{"compound": "AlKSi2O6", "space_group": "P2_1", "method": "PBEsol", "remark": "without LO-TO splitting", "top optical phonon [cm⁻¹]": 1120}
{"compound": "sodium rhodium oxide NaRhO2", "space_group": "P6_3/mmc", "method": "r2SCAN", "density [g/cm³]": 6.03, "energy above competing phases [meV/atom]": 21, "cohesive energy [eV/atom]": 4.38}